Task: estimate the LDA (VWN) result for ordered Zr$_{1.5}$Ti$_{0.5}$Pd (Amm2, No. 38) (remark: doubtful: it includes the strain energy of another functional's geometry).
Answer: energy of mixing from Zr2Pd and Ti2Pd in the I4/mmm structure 28.19 meV/atom